We ran r²SCAN on one additional C atom incorporated in an amorphous Ta50Si20N30 matrix (in one cell, at the highest saddle of the easiest endless path, with nearby atoms Si 1.89, Si 1.90, Ta 2.12, Ta 2.17, Ta 2.34 Å away) (remark: a learned potential made the glass; no mode is imaginary here, as the unstable one also moves the host) and found that its vibrational frequency of C in the fixed host (lowest of three modes) is 251 cm⁻¹, its vibrational frequency of C in the fixed host (middle of three modes) is 645 cm⁻¹ and its vibrational frequency of C in the fixed host (highest of three modes) is 703 cm⁻¹.

We ran r²SCAN on cleavage on the (0001) plane of beryllia (P6_3mc, No. 186) (wurtzite, cleavage between layers spaced by 1.65 Å, complementary Be- and O-terminated faces) (remark: not checked against measurements) and found that its peak traction (in rigid separation) is 57.9 GPa and its opening at the peak traction is 0.6 Å.

When Cl on Te's site in ZnTe (F-43m) (net spin 1 μB at charge 0 and 0 μB at charge -1) is calculated with r²SCAN (remark: one charge is never the lowest (negative U); one vibration describes it poorly; such values missed their lab check), the Huang Rhys factor (charge 0, from the geometry of charge -1) is 44, the effective phonon energy (charge 0, along the 0/-1 configuration coordinate) is 11 meV, the effective phonon energy (charge -1, along the 0/-1 configuration coordinate) is 21 meV and the emission width at 0 K (hole capture at charge -1) is 0.13 eV.

We ran r2SCAN+rVV10//rev-vdW-DF2 on the reaction CH2CHO* → CH2CO* + H* on Pt(111) (remark: the same calculation in rev-vdW-DF2 missed its lab check) and found that its activation barrier from the adsorbed reactant is 0.32 eV.